Calculated properties

CdClF in P213 (species: Cl2, start: crystal) was studied in r²SCAN (remark: the crystal is unstable), where its energy to give off Cl2 equals 3.99 eV per molecule. Within r²SCAN, GaCu₂BS₄ in Pmn2₁ is found to have a calculated band gap of 1.3 eV. In the lab, FeBiO3 (perovskite) shows a saturation moment per atom of 0.01 μB (in a saturating field, 5 K, weak ferromagnetism of canted antiferromagnet, epitaxial film, SQUID magnetometry). rhombohedral FeBiO₃ was studied in r²SCAN, where its magnetic moment equals 0.0 μB/atom. InEuGeH in P3m1 was studied in r²SCAN, where its formation energy equals -0.5 eV/atom. Within r2SCAN linear response, PdCoRb₂F₆ in P4/mmm is found to have a magnon bandwidth by linear response of 324 meV, a Curie-Weiss temperature by linear response of -421 K and a magnon speed by linear response of 38.9 km/s. Within r²SCAN, Pt₃Pd₂NiFe₂ in Pmmm is found to have a calculated band gap of 0.0 eV. Within r2SCAN+U, NiF₃ in C2/m is found to have a formation energy of -1.8 eV/atom. When NaF (NaCl structure, Fm-3m) is measured, the formation enthalpy is -136.3 kcal/mol (298 K). Within r2SCAN+D3, B2 NaF is found to have a formation energy of -2.9 eV/atom.